DFT results

optB88-vdW run on MoTiPdS6 [#8], substitutional Sb impurity at the S site (Sb_S) (site 1 of 6), 1/30 substitution (remark: doubtful: it includes the strain energy of another functional's geometry) finished: substitution energy = 1.29 eV
PBE run on Ti3ZrN4 [#65], substitutional vanadium impurity at the Zr site, 1/4 substitution finished: substitution energy = 1.21 eV
PBE+D3(BJ) run on Ga4Te2SeS [#156], substitutional Ge impurity at the Ga site (Ge_Ga) (site 1 of 4), 1/16 substitution finished: substitution energy = 1.09 eV
PET-OMat-S (machine-learned potential) run on Al4ZnMgO8 [#1], substitutional In impurity at the Al site (In_Al) (site 4 of 4), 1/8 substitution finished: substitution energy = 3.12 eV
r2SCAN run on wurtzite ZnO [P63mc], N substituting for O, 1 in 18 finished: substitution energy = 4.79 eV
PBE run on YCoGa5 [P4/mmm], Zr substituting for Y, 1 in 4 finished: substitution energy = 0.32 eV
PBE run on Si4GeC3 [#215], substitutional Sn impurity at the Si site (Sn_Si), 1/16 substitution finished: substitution energy = 1.48 eV
PBEsol run on CuNiFe [#156], substitutional Pt impurity at the Fe site (Pt_Fe), 1/9 substitution finished: substitution energy = -0.49 eV
PBE run on In3As2Sb [#119], substitutional Te impurity at the Sb site (Te_Sb), 1/5 substitution (remark: doubtful) finished: substitution energy = -0.40 eV
PBEsol run on ZrHf2C3 [#164], substitutional P impurity at the C site (P_C) (next to 3 Hf and 3 Zr), 1/12 substitution finished: substitution energy = 0.27 eV
WC run on 3C-SiC, substitutional Ga impurity at the Si site (Ga_Si), 1/16 substitution (remark: doubtful: it includes the strain energy of another functional's geometry) finished: substitution energy = 2.68 eV
PET-OMAD-S (machine-learned potential) run on Mo2SSe3 [P3m1], P substituting for S, 1 in 4 (remark: doubtful: it includes the strain energy of another functional's geometry) finished: substitution energy = 1.37 eV
PBE run on Al2NP [#166], substitutional S impurity at the P site (S_P), 1/7 substitution finished: substitution energy = -0.67 eV
MACE-MPA-0 (machine-learned potential) run on Al2Ni3 [#123], substitutional Pd impurity at the Ni site (Pd_Ni) (next to 4 Al and 10 Ni), 1/24 substitution finished: substitution energy = -0.12 eV
rev-vdW-DF2 run on Ti2Zr3Si3 [#193], substitutional W impurity at the Ti site (W_Ti), 1/8 substitution (remark: doubtful: it includes the strain energy of another functional's geometry) finished: substitution energy = 0.76 eV
r2SCAN run on rhombohedral Ca3SiO5 [R3m], S substituting for O (site 1 of 9), 1 in 15 (remark: doubtful: it includes the strain energy of another functional's geometry) finished: substitution energy = 3.38 eV
MACE-MPA-0 (machine-learned potential) run on theta-Al2O3, substitutional Ga impurity at the Al site (Ga_Al) (4-fold site), 1/12 substitution finished: substitution energy = 2.85 eV
r2SCAN run on Ni2Co2Si7Ge [#42], substitutional Cu impurity at the Si site (Cu_Si) (site 1 of 5), 1/14 substitution finished: substitution energy = 1.20 eV
MACE-MPA-0+D3(BJ) (machine-learned potential) run on orthorhombic SiS2, substitutional O impurity at the S site (O_S), 1/24 substitution finished: substitution energy = -2.39 eV
r2SCAN run on Ge3Si [#10], substitutional In impurity at the Ge site (In_Ge) (next to 3 Ge and 1 Si), 1/24 substitution finished: substitution energy = 0.79 eV
LDA run on Ge3Si4 [#44], substitutional B impurity at the Si site (B_Si) (site 6 of 8), 1/16 substitution finished: substitution energy = 0.86 eV
SevenNet-l3i5 (machine-learned potential) run on AgCr2Te4 [#141], substitutional Li impurity at the Ag site (Li_Ag), 1/4 substitution finished: substitution energy = -1.38 eV
PBEsol run on ZrTiN2 [R-3m], W substituting for Ti, 1 in 7 finished: substitution energy = 3.23 eV
PBEsol run on ferroelectric TaLiO3, substitutional Pd impurity at the Li site (Pd_Li), 1/8 substitution finished: substitution energy = 5.49 eV
MACE-MPA-0 (machine-learned potential) run on K3LiGe4 [Pnma], Na substituting for K (16-fold site), 1 in 12 finished: substitution energy = 0.39 eV
PBE run on ZnAl2Se4 [I-4], Cd substituting for Al (site 1 of 2), 1 in 10 finished: substitution energy = 2.08 eV
vdW-DF2 run on YF3 [#221], substitutional Hf impurity at the Y site (Hf_Y), 1/8 substitution (remark: doubtful: it includes the strain energy of another functional's geometry) finished: substitution energy = 3.91 eV
PBEsol run on MnRbSb [#129], substitutional Zn impurity at the Mn site (Zn_Mn), -1.5% biaxial strain in the (001) plane (indexed on the ordered cell), 1 in 8 finished: substitution energy = -0.35 eV
SevenNet-0 (machine-learned potential) run on AuKF4 [#140], substitutional Se impurity at the F site (Se_F), 1/16 substitution finished: substitution energy = 2.80 eV
PET-OMat-S (machine-learned potential) run on CoP [#62], substitutional Ni impurity at the Co site (Ni_Co), 1/16 substitution finished: substitution energy = 0.46 eV
PBE run on InAl3N4 [#221], substitutional Y impurity at the In site (Y_In), 1/4 substitution finished: substitution energy = -2.95 eV
PBE run on NaLaOSe [R3m], Cl substituting for Se, 1 in 13 finished: substitution energy = 0.17 eV